Simulation summary

Compound & Symmetry & Case & Method & Remark & Formation energy [eV] \\
\hline
Sr3ZrAl2O9 & P-3m1 & neutral O vacancy (next to 1 Al and 1 Zr), 45-atom cell, from the pure elements & r2SCAN+rVV10 & - & 0.2 \\
tetragonal SnNi2BaSb & P4/nmm, no. 129 & neutral vacancy on the Ba sublattice, 30-site supercell, all Δμ = 0 relative to the elemental phases & PBEsol & - & 3.6 \\
tetragonal Ge2Si5 & I-4m2, no. 119 & neutral Ge self-interstitial, in the germanium-rich limit, using a cell of 70 atoms & PBEsol & doubtful & 3.2 \\
rhombohedral Al6GaPAs6 & R3m, no. 160 & neutral P on the Al site (site 5 of 6), 42-site supercell, all Δμ = 0 relative to the elemental phases & HSE06 & doubtful: it includes the strain energy of another functional's geometry & 3.3 \\